Simulation summary

compound & space group & case & theory & remark & result \\
\hline
vanadium chromium carbide VCrC & P$\bar{3}$1m, trigonal & - & DFT (PBEsol) & without LO-TO splitting & ω$_{max}$(Γ) 760 1/cm \\
intermetallic Sc$_5$Ga$_3$ & P6$_3$/mcm, hexagonal & - & DFT (PBEsol) & - & mean density of states in a window of roughly ±0.4 eV centred on E$_F$ 1.152 states/eV per atom \\
lanthanum nickel sulfide La$_2$NiS$_4$ & Fmmm, orthorhombic & - & r2SCAN+rVV10 & - & max. atomic spin moment m$_s$ 1.078 μ_B \\
ordered Hf$_{0.5}$Ti$_{1.5}$SiC$_3$ & P3m1, trigonal & - & B3PW91 & - & computed bandgap energy 1.8 eV \\
C$_{16}$Co$_3$CrNO$_{14}$ & P2$_1$/m, monoclinic & under 6 GPa pressure & r2SCAN+rVV10 & - & computed minimum direct energy gap 1.902 eV \\
intermetallic Mg$_2$GdAg & I4/mmm, tetragonal & under 4.5 GPa pressure & PBEsol+U+SOC & - & mean density of states in a window of roughly ±0.4 eV centred on E$_F$ 0.419 states/eV per atom; max. atomic spin moment m$_s$ 7.011 μ_B; maximum on-site orbital magnetic moment (absolute value) 0.011 μ_B \\
MnZrO3 & R3c & +0.75% biaxial strain in the (0001) plane & DFT (LDA) & - & max. atomic spin moment m$_s$ 4.649 μ_B \\
intermetallic La$_4$PdAg$_3$ & Pmm2, orthorhombic & -0.75% (001) biaxial strain & DFT (r2SCAN) & - & d$_{max}$ from La to its first coordination shell 3.431 angstrom; ε$_⊥$ (normal to the (001) plane) 1.093 % \\
C$_{26}$H$_{18}$N$_4$Ni & Cmc2$_1$, orthorhombic & - & TM & doubtful & m$_h$* (harmonic average over directions) 4.527 m_0 \\
Sr$_2$Ge$_3$Se$_8$ & C2/m, monoclinic & - & DFT (r2SCAN) & - & volume 27 Å^3/atom \\
strontium titanium iron oxide Sr$_3$TiFe$_2$O$_9$ & P4/mmm, tetragonal & -0.8% uniaxial strain parallel to [110] & DFT (PBEsol) & - & reflectance R at λ = 589 nm 36.47 %; refractive index at 589 nm 2.301; extinction coefficient at 589 nm 1.895; refractive index at 193 nm 1.528; extinction coefficient at 193 nm 0.608 \\
titanium cobalt boride TiCo$_2$B$_4$ & Immm, orthorhombic & - & PBEsol+DMFT & - & maximum dynamically screened moment of a d shell in the paramagnetic state 0.145 μ_B; largest unscreened (instantaneous) d-shell local moment 1.562 μ_B; m*/m$_{band}$ 1.261 \\
ordered In$_{0.5}$Al$_{0.5}$Sb & R3m, rhombohedral & +2% (0001) biaxial strain & rev-vdW-DF2 & - & E$_{strain}$ 7.229 meV atom⁻¹; half-trace of the in-plane stress tensor (compression negative) 1.675 GPa \\
Lu$_6$O$_3$N$_2$ & C2/m, monoclinic & - & DFT (r2SCAN) & - & mean bond length between the Lu site and its 5 nearest neighbours 2.345 angstrom \\
MgRaSbH & P3m1, trigonal & - & DD-RSH-CAM & - & computed bandgap energy 2.3 eV \\
Al$_4$In$_3$P$_4$As$_3$ & R3m, rhombohedral & under 1.5 GPa pressure & DFT (r2SCAN) & - & m$_h$* (harmonic average over directions) 0.274 m_0 \\